{"compound": "Zn2Ga3Ge5", "space_group": "P2/c", "method": "r²SCAN", "formation enthalpy [eV/atom]": 0.05}
{"compound": "Lu2BeO4", "space_group": "I4/mmm", "method": "r²SCAN", "average volume per atom [A^3/atom]": 10.9}